First-principles data

Compound, Space group, System, Method, Remark, Result
gaseous SiN⁺, -, "triplet, cation of: silicon mononitride", ωB97X-D3(BJ), -, net atomic charge of silicon in the Hirshfeld scheme 0.98 e; net atomic charge of nitrogen in the Hirshfeld scheme 0.02 e; Hirshfeld ρs(Si) 0.36; Hirshfeld ρs(N) 1.64
β-trisilicon tetranitride, P6₃/m, "Al_Si–Oᵢ, charge +1, spin 1, about C1 symmetry, nucleus: Al with 4 N at 1.79 to 1.95 Å and 1 O at 1.92 Å, part of the defect, 1.88 Å from the atom with the most spin", DD-PBE0 on HSE06 geometries, -, ²⁷Al CQ 13.2 MHz; N↑ − N↓ in the atom's Voronoi cell -0.007 electrons
interstitial Ni in amorphous SiO₂, -, mean over the most stable site of each cell, r2SCAN, not checked against measurements; a learned potential made the glass, E(+2/+1) - E_VBM 1.50 eV; E(+1/0) - E_VBM 3.90 eV; acceptor ionization energy (0/-1) 4.63 eV
bare MgO(100), -, "C atom (bonded to 3 H and C; one of 4 alike) of intact adsorbed Zr(NEtMe)4, coverage 0.71 per nm²", r2SCAN on r2SCAN+rVV10 geometries, -, "ground-state partial charge on C from Bader analysis 0.02 e; Bader charge on core-ionised C, counting the hole's positive charge -1.10 e; ΔN_Bader of the adsorbate (core-hole state minus ground state, overestimates charge transfer) 0.11; spread of initial-state C 1s binding-energy shifts over like sites (maximum minus minimum) 0.32 eV"
a-InGaZnO (In:Ga:Zn = 10:1:1), -, "In atom (bonded to 6 O at 2.12 to 2.32 Å), non-defective cell, melt-quench realization 4", HSE06 on r2SCAN geometries, "such values missed their lab check, which had only other elements; a learned potential made the glass", ¹¹⁵In quadrupolar coupling constant C_Q -101 MHz
diamond cubic elemental silicon, -, "Pd_Si–Hᵢ, charge 0, spin 1/2, about C1 symmetry, nucleus: Si with 4 Si at 2.34 to 2.36 Å, 5.97 Å from the atom with the most spin", HSE06, the isotropic part lacks core polarization, A_iso(²⁹Si) -23.9 MHz; b(²⁹Si) (A∥ = a + 2b) -4.25 MHz
"freestanding (101)-oriented ZrO₂ thin film 10 cation layers thick, cut from the ferroelectric orthorhombic Pca2_1 phase", -, "without surface passivation, polar axis along [001], surfaces designated by the film's polarization as cut", r2SCAN on r2SCAN+rVV10 geometries, "not checked against measurements; the film left that phase as it relaxed, and what it became depends on the search", slab energy in excess of the bulk crystal divided by the total area of both surfaces 1.679 J/m2; relative energy with the bulk monoclinic (P21/c) phase set to zero 438.6 meV per cation; E_vac(P+ face) − E_vac(P− face) 0.00 eV
a 3-layer stack of MoSe2 in AbA BcB CaC stacking, -, "sites lettered from the bottom, anions in capitals", rev-vdW-DF2, not checked against measurements, mean electrostatic potential at the atomic positions in layer 2 referenced to that in layer 1 (bottom layer counted first) -43.2 mV; mean electrostatic potential at the atomic positions in layer 3 referenced to that in layer 2 (bottom layer counted first) -63.0 mV
monoclinic HfO2, P21/c, "vacancy of Hf next to a vacancy of O, charge -1, spin 1/2, on the O site with 3 Hf at a mean 2.08 Å, about C1 symmetry, nucleus: O with 3 Hf at 2.05 to 2.15 Å, 2.59 Å from the atom with the most spin", PBEsol on HSE06 geometries, this charge is never the stable one, isotropic hyperfine parameter a for ¹⁷O -8.30 MHz; anisotropic ¹⁷O hyperfine coupling constant b (A∥ = a + 2b) -10.9 MHz; ¹⁷O quadrupolar coupling constant CQ 0.99 MHz; N↑ − N↓ in the atom's Voronoi cell 0.067 electrons
the gas-phase dissociation CFCl3⁻ (much stretched) → CCl3 + F⁻, -, -, ωB97M-V//ωB97X-D3(BJ), not checked against measurements, 0 K dissociation energy 2.03 eV
"vacancy-compensated Sr-doped Pca2₁ ZrO₂, Sr on 3.12% of cation sites and vacancies on 1.56% of O sites", -, "-1% biaxially strained (111) film, disorder represented by a single Zr₃₁SrO₆₃ SQS, concerted polarization flip, polar and spacer layers exchanging roles", r2SCAN, the same calculation in r2SCAN+rVV10 missed its lab check; real films switch at far lower fields, "Ec,int from the path's maximum slope, forward direction 8.3 MV/cm; intrinsic coercive field from max. dE/dP along the path, backward switching 5.5 MV/cm"
a-InGaZnO (In:Ga:Zn = 2:1:1), -, "O atom (bonded to 1 In and 2 Ga; 3.00 Å from the defect) at interstitial H (charge -1; as a hydroxyl; nearest metals Ga at 2.5 Å, Ga at 2.6 Å, In at 2.8 Å, Ga at 3.1 Å and Ga at 3.1 Å)", r2SCAN, "such values missed their lab check; a learned potential made the glass; it may ionize in a larger cell; metals trap two of the electrons, and in HSE06 such forms are almost never as stable as charge +1; includes a lasting rearrangement of the glass", ¹⁷O C_Q 4.40 MHz; ηQ 0.43
amorphous InGaZnO4 (cooled at 270 K/ps), -, "O atom (bonded to 1 In and 3 Zn at 1.96 to 2.22 Å), defect-free, quenched sample 6", r2SCAN, "such values missed their lab check; a learned potential made the glass; the sign means little, as η is near 1", ¹⁷O C_Q -3.46 MHz; ηQ 0.93
wurtzite GaN, P63mc, "vacancy of Ga next to a vacancy of N, charge 0, atom: Ga with 4 N at 1.86 to 2.00 Å, 3.1 Å from the defect", r2SCAN, -, ground-state q_Bader(Ga) 1.62 e; Bader charge difference Δq of Ga (defective minus pristine crystal) 0.01 e
gas-phase dissociative ionization e⁻ + Ta(NtBu)Br2 → Ta(NtBu)Br⁺ + Br + 2 e⁻, -, -, ωB97M-V//ωB97X-D3(BJ), not checked against measurements, thermodynamic threshold (T = 0 K) 11.48 eV
amorphous In-Ga-Zn oxide (In:Ga:Zn = 1:1:4), -, "O atom (bonded to 4 Zn at 1.93 to 2.04 Å), defect-free, quenched sample 2", LAK on r2SCAN geometries, such values missed their lab check; a learned potential made the glass, ¹⁷O C_Q 1.64 MHz
GeAsSe, Pnna, B_Se, r2SCAN+rVV10, -, B local moment for q = -2 (PAW sphere) 0.29 μ_B
antipolar orthorhombic (Pbca) ZrO2 with Ca on 3.12% of the cation sites and compensating vacancies on 1.56% of the O sites, -, "clamped to the polar phase's (111) plane at -1% biaxial strain, in its own lowest orientation, one quasi-random Zr31CaO63 cell", PBEsol, not checked against measurements, energy above the polar Pca2_1 film -12.5 meV per formula unit
"vacancy-compensated Ca-doped Pca2₁ HfO₂, Ca on 3.12% of cation sites and vacancies on 1.56% of O sites", -, "(111) film, +2% biaxial strain, Hf₃₁CaO₆₃ SQS cell, single domain, axis 1 = long axis, axis 3 ∥ P (fluorite reference)", LDA, not checked against measurements, stiffness matrix element C11 346 GPa; stiffness matrix element C22 388 GPa; stiffness matrix element C33 388 GPa; stiffness matrix element C23 126 GPa; stiffness matrix element C13 109 GPa; stiffness matrix element C12 136 GPa
α-cristobalite SiO₂(101) surface with 2.4 OSi(CH3)3 and 2.4 OH groups per nm², -, "surface C atom (bonded to 3 H, and to Si of the adsorbate; 0.8 Å below the adsorbate-free surface's top heavy atom) beside reacted SiF4 (split into CH3F3Si (with CH3 from the slab, with no bond to the surface) and F (on Si)), coverage = 0.61/nm2", HSE06 ΔSCF on r2SCAN+rVV10 geometries, "its lab check passed, but had no case like this; one of several forms of this termination; other products may be lower", binding energy Eb of the carbon 1s level with respect to the vacuum level of the surface without adsorbates (calibrated to one measured line) 289.61 eV
diamond-cubic Ge, Fd-3m, "interstitial Ge, at the measured lattice, charge +1, spin 1/2, about Cs symmetry, nucleus: Ge with 4 Ge at 2.41 to 2.55 Å, part of the defect and with the most spin", r2SCAN on HSE06 geometries, this charge is never the stable one; the isotropic part lacks core polarization, ⁷³Ge isotropic HF parameter a -71.7 MHz; b(⁷³Ge) (hyperfine tensor with A∥ = a + 2b) -20.4 MHz
CH3C(CH2)CH3 adsorbed on Al-terminated RuAl(100) precovered with 1.9 tmm per nm², -, "1.07 nm² cell, tmm: trimethylenemethane", rev-vdW-DF2, -, Bader charge on the adsorbate (net) -1.42 e; work function shift upon adsorption 0.35 eV; highest harmonic wavenumber of the adsorbate 2969 cm^-1
formation of RhH₂(CH₂CHCH₂)(CO)₂ from Rh(CH₂CHCH₂)(CO)₂ and H₂ by gas-phase oxidative addition, -, -, r2SCAN-D4//ωB97X-D3(BJ), the same calculation in ωB97M-V missed its lab check on activation energies, "ΔHTS (298 K, singlet, step 1 of 2, vs. separated reactants) 33.8 kJ mol⁻¹"
isolated system of one neutral beryllium atom and one neutral nickel atom, -, in the lowest electronic state located, scalar-relativistic r2SCAN, -, energy difference ΔE between the second-lowest and lowest electronic configurations found at a separation of 0.1 Å 0.65 eV; energy difference ΔE between the second-lowest and lowest electronic configurations found at a separation of 0.125 Å 0.64 eV; energy difference ΔE between the second-lowest and lowest electronic configurations found at a separation of 0.15 Å 0.55 eV; energy difference ΔE between the second-lowest and lowest electronic configurations found at a separation of 0.2 Å 0.27 eV; energy difference ΔE between the second-lowest and lowest electronic configurations found at a separation of 0.25 Å 0.08 eV; energy difference ΔE between the second-lowest and lowest electronic configurations found at a separation of 0.3 Å 0.02 eV
gaseous ScCp, -, name: (cyclopentadienyl)scandium, binary-encounter-Bethe (BEB) theory on Hartree-Fock orbitals with an ωB97M-V threshold, not checked against measurements; Hartree-Fock's electronic state may differ from DFT's, peak total electron-impact ionisation cross-section 15.6 Å²; electron kinetic energy at the ionisation cross-section peak (E_peak) 64 eV
NbAl₃ (niobium trialuminide), I4/mmm, "(211) facet, outer planes as cut: Al/Nb/Al/Al at depths of 0.0/0.4/0.8/1.3 Å, axes: 3.8 × 3.8 × 8.6 Å", optB88-vdW//rev-vdW-DF2, not checked against measurements, surface energy per unit area (at mid-range chemical potentials) 2.15 J/m2
"SiHCl₂(ads) on NiSi(111) (Ni/Si-terminated, precovered with Cp at 1.9 × 10¹⁴ cm⁻²)", -, in-plane cell area 1.54 nm², rev-vdW-DF2, this method missed its lab check on clean surfaces, "ΔEf (vs. HCl(g), SiH₄(g), H₂(g)) -2.82 eV"
"HfO₂ in the monoclinic P21/c structure, La content 6.25% of cation sites, oxygen-vacancy content 1.56% compensating and 1.56% uncompensated, per oxygen site", -, "zero external stress, random alloy modelled by one Hf₃₀La₂O₆₂ SQS", r2SCAN+rVV10, -, "Q_Bader(La), mean 2.04 e; Q_Bader(Hf), mean 2.68 e; Q_Bader(O), mean -1.36 e"
"Sn/1H-MoTe₂ free-standing monolayer with one Te2 double vacancy, both Te atoms of a column removed (one Sn atom)", -, -, RPBE on r2SCAN+rVV10 geometries, not checked against measurements; leaving the opening costs more, trans-sheet penetration energy barrier measured from the as-landed position 0.62 eV
sapphire (aluminium oxide), -, "Hf_Al, total magnetization (μB): 0 for q = -1, 1 for q = -2", HISS + one-dimensional multiphonon theory with HSE06 coupling, "depends on where the coupling is taken; such values missed their lab check badly, and real capture can be far faster", "σn (direct multiphonon, 300 K, q = -1) 3.9e-19 cm²"
LiMg₂Tl, Fm3̄m, structure optimized with r2SCAN, PBEsol + Boltzmann transport with a constant mean free path, the same calculation in r2SCAN missed its lab check; the lattice has imaginary phonons at 295 K in one or more functionals, "ordinary RH (295 K, B → 0) -0.499 ×10⁻¹⁰ m³/C"
gas-phase dissociative electron attachment e⁻ + Se(tBu)Cl → SeCl⁻ + tBu, -, -, B2GP-PLYP-D3(BJ)//ωB97X-D3(BJ), not checked against measurements, thermodynamic threshold (T = 0 K) 0.15 eV